Computed values

Crystal & Symmetry & System & Method & Remark & Result \\
\hline
wet-etch step in which aqueous HF2⁻ cleaves SiH3-Br at the Si-Br bond & - & explicit solvation by 3 further H2O, 1 mol dm⁻³ etchant, by an associative mechanism & PBE0-D3(BJ)/SMD//B3LYP-D4 & this method missed its lab check & Gibbs free energy of the reactant complex relative to the separated reactants at 25 °C 29.7 kJ mol⁻¹; ΔG(INT) vs. separated reactants (adduct, 25 °C) -20.2 kJ mol⁻¹; G(product complex) − G(separated reactants) at 25 °C -42.9 kJ mol⁻¹ \\
the reaction cyclo[CH(SiCl2)CHCHCHCH]* → (Cp)* + SiCl2* on Ni-terminated δ-Ni2Si(100) (axes b < a < c) & - & - & RPBE//rev-vdW-DF2 & not checked against measurements & reaction energy E_rxn, non-interacting separate adsorbates 0.26 eV \\
HF2⁻-mediated Si–N bond breaking in the Si(NH2)3-NH2 cluster model of silicon nitride in water & - & explicit solvation by 3 further H2O, 1 mol dm⁻³ etchant, by an associative mechanism & ωB97M-V/SMD//B3LYP-D4 & this method missed its lab check; ωB97M-V's Si-N barriers are far below those from measured etch rates & in vacuo electronic energy contribution to the free energy of activation at 25 °C -3.2 kJ mol⁻¹; contribution of implicit solvation to the free energy of activation at 25 °C -37.6 kJ mol⁻¹; ZPE part of the Gibbs barrier (25 °C) 21.0 kJ mol⁻¹; thermal enthalpy part of the Gibbs energy barrier at 25 °C -1.1 kJ mol⁻¹; entropic barrier −TΔS‡ at 25 °C 52.7 kJ mol⁻¹ \\
amorphous indium gallium zinc oxide with an atomic ratio of In:Ga:Zn = 1:3:2 & - & O atom (bonded to 2 Ga and 1 Zn; 3.10 Å from the defect) at an O vacancy holding one H (charge +1; as H on metal; the missing O was bonded to 2 Ga and 1 Zn; nearest metals Ga at 2.0 Å, Ga at 2.0 Å, Zn at 2.9 Å, Ga at 3.2 Å and Ga at 3.3 Å) & HSE06 on r2SCAN geometries & such values missed their lab check; a learned potential made the glass & nuclear quadrupole coupling constant C_Q of ¹⁷O 5.55 MHz \\
bare W(110) & - & O atom (bonded to C, and to W of the surface; accepting an H bond from O) of intact adsorbed acetylacetone (enol), coverage 0.88 per nm² & r2SCAN on r2SCAN+rVV10 geometries & - & ground-state q_Bader(O) -1.16 e; Bader charge on O in the core-hole state, including the charge of the hole -0.74 e; change in adsorbate Bader electron population from the ground state to the core-hole state (overestimates electron transfer) 0.69 \\
hafnon (HfSiO4) & - & Hf-site Mo (Mo_Hf) & HSE & - & emission FWHM at 300 K for electron capture in charge state +1 0.81 eV \\
the gas-phase dissociative ionization e⁻ + InMe2(OCH2CF3) → InMe(OCH2CF3) + CH3⁺ + 2 e⁻ & - & - & B2GP-PLYP-D3(BJ)//ωB97X-D3(BJ) & not checked against measurements & minimum energy thermochemically required for the reaction at 0 K 12.39 eV \\
amorphous WO3 with 4.1 OH/nm² (model of the native oxide on W) & - & dichlorobis(cyclopentadienyl)hafnium adsorbed, simulation cell cross-section 1.46 nm² & HSE06-D3(BJ)//r2SCAN+rVV10 & not checked against measurements; one patch of a glass that a learned potential made & E_ads of the molecule (negative = bound) -1.24 eV \\
the gas-phase dissociative electron attachment e⁻ + GaMe2(NSi2H6) → GaMe2 + NSi2H6⁻ & - & - & B2GP-PLYP-D3(BJ)//ωB97X-D3(BJ) & not checked against measurements & minimum energy thermochemically required for the reaction at 0 K 1.48 eV \\
gas-phase reaction Ge(NiPr2)4 → GeH(NiPr2)3 + iPrN=CMe2 & - & - & ωB97M-V//PBE0-D3(BJ) & not checked against measurements & reaction enthalpy change, ΔH_rxn (298 K) 17.9 kJ mol⁻¹; reaction free energy at 298 K and 1 bar -56 kJ mol⁻¹; reaction free energy at 500 K and 1 bar -104 kJ mol⁻¹; reaction free energy at 700 K and 1 bar -151 kJ mol⁻¹ \\
short-circuited Pt(001)/PbTiO3(001)/Pt(001) capacitor with a tetragonal P4mm film & - & 17 cation planes thick, ending in PbO, fcc Pt strained to fit the film, abrupt single-domain model, with Ca in place of all the outermost cations at its top interface, polarized toward the top interface & r2SCAN+rVV10 & not checked against measurements & mid-film strain along the film normal, referenced to bulk with identical in-plane lattice constants -3.5 %; mean out-of-plane polar cation–anion displacement δz in the bulk crystal 0.41 angstrom \\
gaseous RuCl2(CO)3 & - & name: tricarbonyldichlororuthenium & ωB97X-D3(BJ) & - & Hirshfeld atomic charge of Ru 0.40 e; Hirshfeld atomic charge of each Cl -0.29 e; lowest CO ligand charge (Hirshfeld) 0.05 e; Hirshfeld charge of the most positive CO ligand 0.07 e \\
diamond cubic Si & Fd-3m, #227 & H-C pair (H_i–C_i), charge 0, spin 1/2, about C1 symmetry, nucleus: Si with 1 C at 1.89 Å and 3 Si at 2.32 to 2.43 Å, 3.15 Å from the atom with the most spin & PBEsol on HSE06 geometries & the isotropic part lacks core polarization & ²⁹Si isotropic hyperfine coupling constant -54.0 MHz; silicon-29 dipolar hyperfine coupling constant (A∥ − A_iso)/2 -1.23 MHz \\
reaction CF3OCF=CF2(g) + e⁻ → CF3OCFCF(g) + F⁺(g) + 2e⁻ & - & parent molecule: perfluoro(methyl vinyl ether) & CCSD(T)//ωB97X-D3(BJ) & - & minimum energy thermochemically required for the reaction at 0 K 22.77 eV \\
pre-reactive complex for the protonolysis reaction Ga(C2H5)3 + CH3OH → Ga(C2H5)2(CH3O) + C2H6 in the gas phase & - & singlet state & PW6B95-D3(BJ)//ωB97X-D3(BJ) & not checked against measurements & H(298 K) − ΣH(free reactants, 298 K) -47.6 kJ mol⁻¹ \\
Cl at the coincidence interface of Mo(110) with Ta-terminated WC-type TaN(0001) & - & substituting for Mo 0.6 Å from the interface plane, one solute atom per 1.05 nm², matched at 15:14 surface cells, rotated by 0.4°, TaN strained by 1.4% and -0.7% & r²SCAN & not checked against measurements; an idealized interface, with no sites tried inside the TaN & ΔE_seg (bulk Mo substitutional reference, negative = exothermic segregation) -0.66 eV \\